{"formula": "Cu", "sg": "#225", "case": "substitutional-interstitial Ti-N pair (Ti on the Cu site), 108-atom host supercell", "xc": "PBEsol on rescaled r2SCAN geometries", "remark": "not checked against measurements; only an order of magnitude, with no vibrational entropy", "log10 of the equilibrium association constant K = [XY]/([X][Y]) in dilute solution at 100 °C (pair and free-solute concentrations per host atom)": 19.8, "log10 of the equilibrium association constant K = [XY]/([X][Y]) in dilute solution at 400 °C (pair and free-solute concentrations per host atom)": 11.3}